freestanding GaN thin film with (11-20) orientation and 10 cation layers derived from the wurtzite structure (P63mc), after adsorption of 3 H2O per 29 Å² on each of the two surfaces by r²SCAN on r²SCAN+rVV10 geometries (remark: not checked against measurements; sensitive to the arrangement of H) => unsigned vacuum potential jump ΔV_vac between opposite faces 0.00 eV
a free-standing (001) film of 6 cation layers cut from monoclinic (P21/c) Hf0.5Zr0.5O2, Hf and Zr in alternate planes, with 1 × (3 O replaced by 2 N) on each face per 27 Å² cell by r²SCAN on r²SCAN+rVV10 geometries (remark: not checked against measurements) => unsigned vacuum potential jump ΔV_vac between opposite faces 0.04 eV